DFT results

r²SCAN predicts that KBaBi (F-43m, no. 216) has a total (electronic + ionic) dielectric constant of 9.4.

PBEsol predicts that Mg2ZnCdTe4 (Pm, no. 6) has a total (electronic + ionic) dielectric constant of 9.5.

PBEsol gives K3GeSe3 (C2/m, no. 12) ((010) plane strained biaxially by -3.6%) a total (electronic + ionic) dielectric constant of 8.9.

r²SCAN gives MgAgCl3 (R-3, no. 148) ((0001) plane strained biaxially by +1.5%) a total (electronic + ionic) dielectric constant of 8.7.